{"compound": "InAlO3", "space_group": "Pnma", "system": "hole carriers", "method": "r²SCAN + spin-orbit coupling", "S at carrier concentration 1e+18 cm⁻³ and T = 600 K [μV/K]": 832, "S at carrier concentration 1e+19 cm⁻³ and T = 600 K [μV/K]": 634, "S at carrier concentration 1e+20 cm⁻³ and T = 600 K [μV/K]": 436, "S at carrier concentration 1e+21 cm⁻³ and T = 600 K [μV/K]": 244}
{"compound": "2H-molybdenum disulphide", "space_group": "P63/mmc", "system": "at 600 K", "method": "r²SCAN+rVV10", "median velocity of phonons carrying heat along the worst-conducting direction [km s⁻¹]": 1.3, "median phonon lifetime (heat-carrying modes, minimum-κ direction) [ps]": 22}
{"compound": "La6Ge3S14", "space_group": "P3", "system": "electrons in the conduction band", "method": "r²SCAN + spin-orbit coupling", "S at carrier concentration 1e+18 cm⁻³ and T = 600 K [μV/K]": -634, "S at carrier concentration 1e+19 cm⁻³ and T = 600 K [μV/K]": -436, "S at carrier concentration 1e+20 cm⁻³ and T = 600 K [μV/K]": -243, "S at carrier concentration 1e+21 cm⁻³ and T = 600 K [μV/K]": -85}
{"compound": "cesium hexafluorozirconate (Cs2ZrF6)", "space_group": "P-3m1", "method": "r²SCAN", "1D u_rms(Cs) at 0 K [Å]": 0.048, "1D u_rms(Zr) at 0 K [Å]": 0.042, "1D u_rms(F) at 0 K [Å]": 0.078}
{"compound": "CsV3O6(SeO3)2", "space_group": "P63", "method": "r²SCAN", "specific heat cv at 298 K [J g⁻¹ K⁻¹]": 0.516}
{"compound": "Y2NiCoO6", "space_group": "P21/c", "method": "r²SCAN+U", "ΔE_hull [meV/atom]": 0.0, "calculated density [g cm⁻³]": 6.09}
{"compound": "AgMn2InTe4", "space_group": "I-42m", "method": "r²SCAN+rVV10", "square root of the c-axis mean-square displacement (MSD) of Ag at 298 K [Å]": 0.180, "square root of the mean-square displacement (MSD) of Ag along an axis normal to c at 298 K [Å]": 0.177, "square root of the c-axis mean-square displacement (MSD) of Mn at 298 K [Å]": 0.144, "square root of the mean-square displacement (MSD) of Mn along an axis normal to c at 298 K [Å]": 0.146, "square root of the c-axis mean-square displacement (MSD) of In at 298 K [Å]": 0.134, "square root of the mean-square displacement (MSD) of In along an axis normal to c at 298 K [Å]": 0.138}
{"compound": "CsCa(NO2)3", "space_group": "R3", "system": "electrons in the conduction band", "method": "HSE06 + spin-orbit coupling", "remark": "The electrons are so heavy that they may hop rather than move in bands, which the calculation assumes", "peak thermoelectric power factor per relaxation time at 300 K [×10¹⁰ W/(m K² s)]": 11, "peak thermoelectric power factor per relaxation time at 600 K [×10¹⁰ W/(m K² s)]": 12, "peak thermoelectric power factor per relaxation time at 900 K [×10¹⁰ W/(m K² s)]": 10}
{"compound": "GeP", "space_group": "R-3m", "system": "at 300 K", "method": "r²SCAN+rVV10", "median mean free path of heat-carrying phonons [nm]": 160, "median vg of heat-carrying phonons [km s⁻¹]": 2.8, "κ-weighted median phonon relaxation time [ps]": 52}
{"compound": "ordered Mg0.75Hg0.25Te", "space_group": "P-43m", "method": "r²SCAN+rVV10", "phonon free energy Fph(50 K) [meV/atom]": 24, "phonon free energy Fph(100 K) [meV/atom]": 17, "phonon free energy Fph(200 K) [meV/atom]": -10, "phonon free energy Fph(298 K) [meV/atom]": -48, "phonon free energy Fph(600 K) [meV/atom]": -209, "phonon free energy Fph(1000 K) [meV/atom]": -481}
{"compound": "HfTeO5", "space_group": "C2/c", "method": "r²SCAN", "ω_max [1/cm]": 977, "frequency of the highest longitudinal optical (LO) mode at the Γ point [1/cm]": 972, "centroid of the phonon DOS [1/cm]": 395, "Debye temperature ΘD based on the mean phonon frequency ⟨ω⟩ [K]": 758, "width of the largest phonon bandgap [1/cm]": 44, "zero-point vibrational energy [meV/atom]": 73.5}
{"compound": "CaLaNS", "space_group": "R3m", "system": "hole carriers", "method": "HSE06 + spin-orbit coupling", "S at carrier concentration 1e+18 cm⁻³ and T = 900 K [μV/K]": 870, "S at carrier concentration 1e+19 cm⁻³ and T = 900 K [μV/K]": 672, "S at carrier concentration 1e+20 cm⁻³ and T = 900 K [μV/K]": 474, "S at carrier concentration 1e+21 cm⁻³ and T = 900 K [μV/K]": 278}